Q: What does transition-state theory on RPBE//r²SCAN+rVV10 give for the reaction SiH4(g) + H* → SiH3* + H2(g) (exchange with a surface group; the molecule's Si atom gives one of its own H atoms to the leaving group, and takes the surface's) at a surface C atom on (000-1) face of 4H-SiC terminated by hydrogen (simulation box cross-sectional area: 0.98 nm2) (remark: not checked against measurements; a higher saddle may lie on the way; an unconfirmed saddle)?
A: The log_10 r for barrier crossing from the gas phase (r in s⁻¹ per unoccupied site, p = 1 Torr, T = 1100 °C) is -2.7, the log_10 r for barrier crossing from the gas phase (r in s⁻¹ per unoccupied site, p = 1 Torr, T = 1350 °C) is -0.8 and the log_10 r for barrier crossing from the gas phase (r in s⁻¹ per unoccupied site, p = 1 Torr, T = 1600 °C) is 0.6.

Q: What does r2SCAN give for an O atom (bonded to 1 In and 3 Zn; 3.70 Å from the defect) at an O vacancy holding one H (charge -1; as H on metal; the missing O was bonded to 2 In and 1 Ga; nearest metals Zn at 1.7 Å, In at 2.0 Å, In at 2.5 Å, Zn at 3.0 Å and Ga at 3.5 Å) in amorphous InGaZnO4 quenched at 270 K/ps (remark: not checked against measurements; a learned potential made the glass; it may ionize in a larger cell; metals trap two of the electrons, and in HSE06 such forms are almost never as stable as charge +1; without the cell's charged background, about 0.2 eV higher per unit of positive charge; with the core hole its sign may differ)?
A: The O 1s binding energy shift without final-state effects, relative to the O average in the defect-free film is -0.08 eV and the initial-state chemical shift of the O 1s XPS binding energy from the same atom's defect-free value is -0.48 eV.

Q: What does PBEsol on HSE06 geometries give for a Si dangling bond (backed by three Si, a centre of the Pb family) (charge -1; 0.4 Å into the Si from the interface; nearest its centre are Si at 0.0 Å, Si at 2.4 Å and Si at 2.4 Å) in a stack of SiO2 on Si(111) (remark: atoms' shifts narrowly missed their lab check; one small model of the interface)?
A: The initial-state Si 2p BE with the defect minus that without it, for one atom 0.0 Å from the defect center is -1.07 eV, the defect-induced initial-state Si 2p binding-energy shift averaged over 3 atoms 2.4 Å from the defect center is -0.50 eV, the initial-state O 1s BE with the defect minus that without it, for one atom 3.6 Å from the defect center is -0.41 eV, the defect-induced initial-state O 1s binding-energy shift averaged over 2 atoms 3.7 Å from the defect center is -0.38 eV, the defect-induced initial-state Si 2p binding-energy shift averaged over 2 atoms 3.7 Å from the defect center is -0.41 eV and the defect-induced initial-state Si 2p binding-energy shift averaged over 2 atoms 3.8 Å from the defect center is -0.39 eV.

Q: What does ωB97X-D3(BJ) give for gaseous RuO3F (name: fluorotrioxoruthenium)?
A: The shortest center-to-ligand Ru-O distance is 1.650 angstrom, the longest Ru(center)–O(ligand) distance is 1.691 angstrom, the r(Ru-F) is 1.839 angstrom, the θ_min(F–Ru–O) is 99 degrees, the maximum F-Ru-O angle is 109 degrees and the smallest O–Ru–O valence angle is 108 degrees.